When Hf2ZrNi (P4/mmm) is calculated with PBEsol, the electronic density of states near the Fermi level (within about 0.2 eV) is 0.799 states/eV per atom, the mean magnitude of the group velocity on the Fermi surface is 3.387 10⁵ m/s, the Voigt–Reuss–Hill shear modulus is 55.40 GPa, the E<sub>Hill</sub> is 145.2 GPa, the single-crystal elastic constant C11 is 219.8 GPa and the single-crystal elastic constant C12 is 74.38 GPa.
We ran r²SCAN on tetragonal TiRh<sub>2</sub>Ge<sub>2</sub> (I4/mmm, #139) and found that its formation energy per atom is -0.47 eV/atom.